Simulation summary

## Ir3Ag3Co2 (Amm2)
MACE-MPA-0 (machine-learned potential) results
remark: without LO-TO splitting
highest phonon wavenumber at q = 0 (without LO–TO splitting): 201 1/cm